First-principles data

Crystal	Symmetry	System	Functional	Remark	ΔH$_{f}$ (E$_{F}$ = E$_{VBM}$ + E$_{g}$/2) [eV]
two-layer pseudowollastonite (CaSiO$_{3}$)	-	Ca vacancy, site 4c at 0.25 0.25 0, in the growth that favours it most	r2SCAN with HSE06 band edges	further charges may be stable	1.65
rhombohedral magnesium aluminum sulfide (MgAl$_{2}$S$_{4}$)	R-3m	Si incorporated on the Al sublattice, in the growth that favours it most	r2SCAN+rVV10 with HSE06 band edges	-	1.34
orthorhombic Ca$_{4}$MgSi$_{2}$N$_{6}$	Fddd	Nd incorporated on the Ca sublattice, site 16g at 0.12 0.12 0.29, in the growth that favours it most	r2SCAN with HSE06 band edges	further charges may be stable	0.11
δ′-SrSiO3	P21/c	Cl on O's site, site 4e at 0.4 0.63 0.55, in the growth that favours it most	r2SCAN with HSE06 band edges	-	1.79
BaPr2Sc2O7	P42/mnm	Tb on Pr's site, in the growth that favours it most	r2SCAN with HSE06 band edges	further charges may be stable	0.12
monoclinic SrSn(PO$_{4}$)$_{2}$	C2/c	N incorporated on the O sublattice, site 8f at 0.16 0.46 0.4, in the growth that favours it most	r2SCAN with HSE06 band edges	-	2.62
monoclinic C$_{4}$H$_{4}$CaO$_{6}$	C2/c	S incorporated on the O sublattice, site 8f at 0.1 0.46 0.8, in equilibrium with the phases into which the crystal would decompose	r2SCAN+rVV10 with HSE06 band edges	-	1.25
calcio-olivine (Ca$_{2}$SiO$_{4}$)	-	Nd incorporated on the Ca sublattice, site 4c at 0.22 0.25 0.49, in the growth that favours it most	r2SCAN with HSE06 band edges	further charges may be stable	-1.06